formula; space group; case; method; result
ZrPtSe2Te2; -; Bi substituting for Te (next to 2 Pt and 1 Zr) in a sheet, 8.33% Bi; GGA-PBE; "z_max − z_min of the atomic positions 3.560 Å; mean distance between the dopant and its 3 nearest neighbours 2.888 Å; ΔA_atom/A_atom 0.272 %"
zirconium oxide ZrO2; -; (001) slab, film thickness ~8 Å; GGA-PBEsol; "lattice parameter along the a axis 3.656 Å; cell parameter along the b axis 3.656 Å; mean NN distance 1.987 Å; z_max − z_min of the atomic positions 7.164 Å"
Al6SbAs4P; #8; -; GGA-PBEsol; computed energy gap 1.4 eV
Bi2SbAsSe3Te3; #6; -; PBE+D3(BJ); "mean Sb–neighbor distance (6 nearest neighbors) 2.978 Å; mean As–neighbor distance (6 nearest neighbors) 2.883 Å"